DFT results

crystal, case, method, "d_Si-H (new bond, final state) [Å]"
α-cristobalite SiO2(101) with 4.9 single Si-OH groups per nm², "reaction O-Si(OEt)3* → O-SiH(OEt)2* + MeCH=O (β-hydride elimination; following O-H* + Si(OEt)4 → O-Si(OEt)3* + EtOH; the grafted Si is bonded to one O of the surface), surface supercell of 1.63 nm²", r2SCAN+rVV10, 1.47